Simulation summary

Task: estimate the optB86b-vdW result for Pb(AsF6)F3 (#15).
Answer: density 4.84 g/cm³ and energy above competing phases 23 meV/atom

Q: What does r2SCAN+rVV10 give for Rb2BiCl4F (#63)?
A: The calculated least direct gap is 3.33 eV.

Task: estimate the r2SCAN+rVV10 result for TaAs2 (C2/m).
Answer: formation energy -0.57 eV per atom

Task: estimate the DFT-r2SCAN result for Rb3NaW2O8 (#164).
Answer: electronic permittivity by r2SCAN 2.60

Q: What does our DFT code (r2SCAN) give for c-AlN with 10^16 cm⁻³ of Mg incorporated during growth (1100 °C, anion share 0.8, 10^−1 bar hydrogen) and a subsequent anneal at 1100 °C (remark: hydrogen from H2 or its compound with the anion, whichever gives it the lower chemical potential; an upper limit)?
A: The log10 of the compensating charge per cm³ is 12.

Q: What does DFT-HSE06 give for elpasolite CLLC (#225)?
A: The calculated least direct gap is 6.32 eV.

Q: What does DFT-r2SCAN give for LaAgSi (P-6m2)?
A: The magnetic moment is 0.00 μB per atom.

Task: estimate the r2SCAN+rVV10 result for BaLuSb (#139).
Answer: formation energy -0.96 eV per atom

Task: estimate the DFT-r2SCAN result for RhZn2 (Pnma).
Answer: density 9.57 g/cm³, energy above competing phases 9 meV/atom, cohesive energy 3.21 eV/atom and states at Fermi level 0.32 per eV per atom

Q: What does DFT-r2SCAN give for CaAgSF (#73)?
A: The magnetic moment is 0.00 μB per atom.

Q: What does DFT-r2SCAN give for Rb2Sn2O3 (#74)?
A: The magnetic moment is 0.00 μB per atom.

Task: estimate the VASP (PBE, half hole) result for the HO-Si-O-Si-CN surface dimer (ε = −1%).
Answer: N 1s shift -0.79 eV, Si 2p shift of the left atom 1.44 eV and Si 2p shift of the right atom 1.53 eV